First-principles data

optB88-vdW//r2SCAN+rVV10 run on a-Si3N4 surface bearing 4.3 NH2 groups and 4.3 NH groups per nm², reaction [C5H7O2]* + RuO4 → [C5H7O2]O2RuO2* at a full inhibitor layer of acetylacetone (enol) (bound by Hacac + NH2* → C5H7O2* + NH3; 3.4 per nm²), less one molecule per cell,, 1.16 nm² periodic slab model (remark: not checked against measurements; an unconfirmed saddle; its edge-sharing tetrahedra may be unusually reactive; one patch of a glass that a learned potential made; the slab has a lower form) finished: transition-state energy (relative to the separated reactants) = -0.36 eV, activation barrier (from the adsorbed state) = 0.33 eV
r2SCAN+rVV10 run on freestanding (110)-oriented HfO2 thin film 12 cation layers thick, cut from the ferroelectric orthorhombic Pca2_1 phase, polar c axis, bare surfaces (remark: the same calculation in HSE06 missed its lab check; the k-mesh can miss a band edge) finished: ionisation energy (from the bulk band edge, mean of both faces) = 6.26 eV
r2SCAN+rVV10 run on W(CO)6 adsorbed on bare amorphous InGaZnO4, coverage 0.86 per nm², intact (remark: not checked against measurements; one small patch, and a learned potential made the glass; a bond of the surface opens) finished: adsorption energy (negative if bound) = -1.41 eV
DFT-PBEsol run on S substituting for Ru at the Σ5 (310)[001] symmetric tilt grain boundary in CsCl-type RuAl, 1.18 solute atoms per nm² (remark: not checked against measurements) finished: segregation energy from the same sort of site in bulk RuAl (negative if bound) (most stable site) = -2.45 eV